Simulation summary

a free-standing (112) film of 7 cation layers cut from tetragonal (P42/nmc) HfO2, indexed on a 3.6 × 3.6 × 5.2 Å cell, bare by LDA on r²SCAN+rVV10 geometries (remark: not checked against measurements; the film left that phase as it relaxed, and what it became depends on the search) => surface excess energy per unit area relative to the parent crystal, averaged over both sides 1.865 J m⁻², excess energy over the monoclinic bulk crystal (space group P21/c) 719.3 meV per cation, vacuum-level difference ΔE_vac between the two sides (absolute value) 0.16 eV
slab model of the tetragonal ZrO₂ (001) surface (P42/nmc, free-standing, 2 cation layers), indexed with a = 3.6 Å, b = 3.6 Å, c = 5.2 Å, 2 × (O → 2 F) per 26 Å² surface cell on each side by LDA on r²SCAN+rVV10 geometries (remark: not checked against measurements; the film left that phase as it relaxed, and what it became depends on the search) => surface excess energy per unit area, averaged over the top and bottom surfaces and referenced to the crystal and free HF and H₂O at 0 K -1.415 J m⁻², E_form referenced to monoclinic P21/c bulk and free molecular HF and H₂O at 0 K -1086.2 meV per cation, energy of the exchange reaction between the bare film and HF, evolving H₂O, per O replaced by 2 F (negative if exothermic) -2.378 eV, vacuum-level difference ΔE_vac between the two sides (absolute value) 0.00 eV
free-standing (011) slab of polar orthorhombic (Pca21) Hf₀.₅Zr₀.₅O₂ with 8 cation layers, c-axis polarization, plane-by-plane Hf/Zr alternation, top and bottom each with 2 × (2 F in place of one O) per 37 Å² cell by one-shot HSE06 on r²SCAN+rVV10 orbitals and geometries (remark: not checked against measurements; includes the effect of the field from its faces' net charge) => surface excess energy per unit area, averaged over the top and bottom surfaces and referenced to the crystal and free HF and H₂O at 0 K -0.325 J m⁻², E_form referenced to monoclinic P21/c bulk and free molecular HF and H₂O at 0 K -29.0 meV per cation